We ran a tunnelling model on HSE06 + SOC on Ga substituting for Ge in the amorphous Ti0.50(Si,Ge)0.50 contact film on Si0.5Ge0.5 (site 15 with 5 Ti, 2 Ge and 2 Si neighbors, wide sample 4) and found that its decimal logarithm of the specific contact resistivity in ohm cm² is -8.79.